* Y2LaNC2 (P-3m1): PBEsol+SOC average DOS within approximately ±0.2 eV of the Fermi level 1.067 states/eV per atom
* intermetallic Pt3AuZn4 (P4/mmm): HSE06 average DOS within approximately ±0.2 eV of the Fermi level 0.208 states/eV per atom